First-principles data

Task: estimate the r²SCAN result for Al2PAs(11-20) surface [R-3m] (3.6 Å film).
Answer: ⟨dNN⟩ 2.333 angstrom, film thickness t from the outermost nuclear positions 2.407 angstrom and minimum interatomic distance 2.297 angstrom

Task: estimate the HSE result for Ga3AuSc2(11-20) surface [P3m1] (6.5 Å film).
Answer: D(E) averaged from about 0.2 eV below to about 0.2 eV above EF 0.521 states/eV per atom

Q: What does rVV10 give for Pt2HfSe3Te3 [Cm]?
A: The cell volume per atom is 26.1 Å³/atom.

Q: What does DFT-LDA give for Nb2TiGe [Cmcm] (remark: doubtful: it includes the strain energy of another functional's geometry)?
A: The E_form is -0.29 eV/atom.

Task: estimate the optB88-vdW result for the (010) surface of SrCuBiSe3 [P21/m] (6.1 Å film).
Answer: conduction band minimum below the vacuum level 3.90 eV

Task: estimate the r2SCAN+rVV10 result for a two-dimensional structure of Bi2PbPo4 [R-3m] (1 layer).
Answer: me* 0.06 m_0

Q: What does PET-OMAD-S (machine-learned potential) give for Sn2PtLa2 [C2/m]?
A: The E_form is -1.02 eV/atom.

Q: What does GGA-PBEsol give for dicesium cerium hexachloride(111) surface [Fm-3m] (12.2 Å film)?
A: The surface formation energy is 0.05 J/m2.

Q: What does r²SCAN give for BaCu2HfSe4 [I222]?
A: The cell volume per atom is 27.2 Å³/atom.

Q: What does HSE12 give for the (110) surface of ScPdIn2 [C2/m] (6.7 Å film) (remark: doubtful: it includes the strain energy of another functional's geometry)?
A: The surface formation energy is 1.12 J/m2.

Task: estimate the PET-OMat-S (machine-learned potential) result for an yttrium-for-chromium substitution (Y_{Cr}) in alpha-Cr2Ti (1 in 16).
Answer: ΔE_sub 3.60 eV

Q: What does GGA-PBEsol give for Nb substituting for Ti in Ti2V3Fe [R-3m] (25% Nb)?
A: The D(E) averaged from about 0.4 eV below to about 0.4 eV above EF is 0.848 states/eV per atom.

Task: estimate the GGA-PBEsol result for a rubidium-for-strontium substitution (Rb_{Sr}) in CuSrO2 [Cmcm] (1 in 8).
Answer: ΔE_sub 3.31 eV

Q: What does DFT-LDA give for the neutral iridium vacancy (V_{Ir}) in Zn4AuIr2 [Cmmm] (28-atom cell)?
A: The D(E) averaged from about 0.4 eV below to about 0.4 eV above EF is 0.290 states/eV per atom.

Task: estimate the HSE result for Ra2IBr7 [P1].
Answer: calculated band gap Eg 2.72 eV

Task: estimate the AM05 result for a germanium-for-carbon substitution (Ge_{C}) (site 1 of 2) in Si6C [R3m] (1 in 8) (remark: doubtful: it includes the strain energy of another functional's geometry).
Answer: ΔE_sub -2.00 eV

Q: What does GGA-PBEsol give for Ti2CoNi2Si4 [P3m1]?
A: The D(E) averaged from about 0.2 eV below to about 0.2 eV above EF is 0.319 states/eV per atom, the Voigt–Reuss–Hill shear modulus is 72.44 GPa, the E_VRH is 190.8 GPa, the stiffness matrix element C11 is 285.8 GPa, the stiffness matrix element C12 is 112.9 GPa and the stiffness matrix element C13 is 123.0 GPa.

Task: estimate the r²SCAN result for the neutral chromium vacancy (V_{Cr}) (next to 8 Al and 6 Cr) in AlCr [Pnma] (32-atom cell, Al-rich) (remark: doubtful: it includes the strain energy of another functional's geometry).
Answer: defect formation energy -2.87 eV

Q: What does GGA-PBEsol give for the (010) surface of CuNiSbS3 [P212121] (7.4 Å film)?
A: The WF is 5.24 eV.

Q: What does PET-OMat-S (machine-learned potential) give for an antimony-for-magnesium substitution (Sb_{Mg}) (site 2 of 3) in Zn3Mg5O8 [P2/m] (1 in 10)?
A: The ΔE_sub is 7.01 eV.

Task: estimate the r2SCAN+SOC result for the neutral iridium vacancy (V_{Ir}) (next to 10 Ir and 2 Zn) in ZnIr7 [Fm-3m] (32-atom cell).
Answer: D(E) averaged from about 0.4 eV below to about 0.4 eV above EF 0.820 states/eV per atom

Q: What does HSE06+BSE give for NbTaBiAlO8 [P2]?
A: The ground-state direct-exciton binding energy is 0.473 eV, the lowest optically allowed excitonic transition energy is 3.236 eV, the strong optical absorption onset E_onset at 10 μm⁻¹ is 3.192 eV, the reflectance at 589 nm is 17.84 % and the n(589 nm) is 2.463.

Q: What does r²SCAN give for the neutral oxygen vacancy (V_{O}) (next to 1 Ir) in In2IrO6 [Pnnm] (36-atom cell, from the pure elements)?
A: The defect formation energy is 1.74 eV.

Task: estimate the DFT-LDA result for HgMgS2 [R-3m].
Answer: calculated minimum vertical band gap 1.916 eV